Simulation summary

formula  symmetry  system  theory  remark  result
HI on the bare p(2×2)-reconstructed Si(100) surface with buckled dimers  -  coverage 0.85 per nm², intact  r2SCAN+rVV10  at best metastable, as a reacted form is lower in r2SCAN+rVV10  net Bader charge on the adsorbate -0.02 e; vacuum level shift on adsorption -0.13 eV
Ca-doped SrTiO3 perovskite (4 Ca replacing Sr per 8 f.u.)  -  one quasi-random cell, (001) film clamped to the lattice of SrRuO3, space group Pm, pseudocubic axes a ≤ b, single domain at 0 K and fixed strain  r2SCAN+rVV10 with PBEsol's Born charges and ε∞  this method missed its lab check; the perovskite cell's tilts and polarity may come from its cation order; for one orientation of the dopants; the cell is polar, so this may be a frozen ferroelectric's response; omits the quantum motion that keeps real SrTiO3 non-polar  permittivity between fields of ±1 MV/cm (normal to the film) 92.7; polarization induced by 1 MV/cm (normal to the film) 8.12 μC/cm²; energy density stored at 1 MV/cm (normal to the film) 4.04 J/cm³
H2O adsorbed at the bare (100) face of cubic TaN, distorted  -  coverage 0.65 per nm², reacted: split into OH (on Ta) and H (on N), 1 O-H bond opened  RPBE  the same calculation in r2SCAN+rVV10 missed its lab check; the thin slab distorts; the surface is metastable, as it has a lower form; other products may be lower  reactive adsorption energy from the gas (negative if exothermic) -2.78 eV
Ar + Sr system (two neutral atoms in free space)  -  lowest electronic state found, spin-unrestricted  scalar-relativistic LDA  unlike r2SCAN's  net number of unpaired spins (1 Å apart) 2; net number of unpaired spins (1.1 Å apart) 2
bare, unpassivated (110) RuAl  -  surface Ru atom (bonded to 6 Al and 4 Ru, and to N of the adsorbate; 0.3 Å above the adsorbate-free surface's top heavy atom) beside intact adsorbed NO, coverage 1.00 per nm²  r2SCAN on r2SCAN+rVV10 geometries  at best metastable, as a reacted form is lower  Bader charge of Ru (ground state) -1.12 e; Bader charge of Ru (with the core hole, counting its charge) -1.10 e
perovskite compound CaHfO3  -  (110) film at -2% biaxial strain, space group Pnma, pseudocubic axes a ≤ b  r2SCAN+rVV10  not checked against measurements  lattice constant a 3.986 Å; lattice constant b 3.986 Å; lattice constant c 3.897 Å; volume per formula unit 61.85 Å³; mean bond angle at the anions that join octahedra 145.4 degrees; largest deviation of a cell angle from 90° 2.5 degrees
(111) fcc Cu/(0001) C40 VSi2 heterojunction  -  listed from the bottom up, matched at 3:1 surface cells, strained by up to 1.7%, close-packed rows parallel  PBEsol + Landauer transport  the same calculation in r2SCAN missed its lab check on sharp joins of pure metals; an idealized interface; its magnetic state is unsure  specific resistance of one spin channel alone (spin up) 6.05 fΩ m²; specific resistance of one spin channel alone (spin down) 6.05 fΩ m²
the gas-phase dissociative electron attachment e⁻ + CH2ClI → CH2I + Cl⁻  -  -  r2SCAN-D4//ωB97X-D3(BJ)  not checked against measurements  thermochemical threshold energy at 0 K -0.37 eV
Mg + Rb system (two neutral atoms in free space)  -  lowest electronic state found, head-on collision, by centre-of-mass energy  scalar-relativistic CCSD(T)  not checked against measurements  distance of closest approach (at 1000 eV) 0.4885 Å; distance of closest approach (at 3000 eV) 0.3181 Å
the Si vacancy on Si-terminated B20 RhSi(110)  -  ideal cut, lowest-energy termination  PBEsol + transition-state theory with r2SCAN vibrations  the same calculation in r2SCAN missed its lab check on pure metals' adatoms; a lower path may exist  log10 of the defect's own diffusion coefficient in cm²/s at 300 °C (across [001]) -21.4; log10 of the surface mass-transport diffusivity δD in cm³/s at 100 °C (across [001], stoichiometric crystal) -49.6; log10 of the surface mass-transport diffusivity δD in cm³/s at 300 °C (across [001], stoichiometric crystal) -35.9; log10 of the surface mass-transport diffusivity δD in cm³/s at 400 °C (across [001], stoichiometric crystal) -32.1
dissociation of gaseous Co(CO)(NO)(PH3) into Co(NO)(PH3) and CO  -  -  r2SCAN-D4//ωB97X-D3(BJ)  not checked against measurements  bond dissociation energy at 0 K 2.14 eV
step BF* + H* → HF* + B* on the (211) facet of Ir  -  -  harmonic transition-state theory on r2SCAN+rVV10//rev-vdW-DF2  the same calculation in rev-vdW-DF2 missed its lab check on barriers  log10 of the forward rate constant in s⁻¹ (200 °C, per site at unit coverages) -9.5; log10 of the forward rate constant in s⁻¹ (300 °C, per site at unit coverages) -5.5; log10 of the forward rate constant in s⁻¹ (400 °C, per site at unit coverages) -2.7; log10 of the backward rate constant in s⁻¹ (300 °C, per site at unit coverages) 10.1
Ag  Fm-3m  jump of one solute Mg atom into a neighboring Ag vacancy, 2.9 Å jump with fractional vector 0, 0.5, 0.5  PBEsol + a wind-force scattering model  the same calculation in r2SCAN missed its lab check  electron-wind coefficient K, the wind's effective charge times the resistivity (negative if pushed along the electron flow) (current along the jump) -36 μΩ cm
Σ3 (110)/(114)[1-10] asymmetric tilt grain boundary in fluorite NiSi2  -  -  RPBE  not checked against measurements  grain boundary energy 0.734 J/m²
the gas-phase reaction B(OMe)3 + NH3 → B(NH2)(OMe)2 + MeOH  -  -  ωB97M(2)//PBE0-D3(BJ)  not checked against measurements  reaction enthalpy at 298 K 36.8 kJ/mol
dried amorphous SiO2, with strained, exposed Si and 1.4 free OH per nm²  -  reaction HfCl4 → HfCl3* + Cl*, 1.45 nm² cell  r2SCAN+rVV10  this method missed its lab check on barriers; one patch of a glass that a learned potential made; other bonds change too; the slab has a lower form  activation barrier (from the adsorbed state) 1.01 eV; transition-state energy (relative to the separated reactants) -0.21 eV; largest barrier from a minimum on the path itself 1.33 eV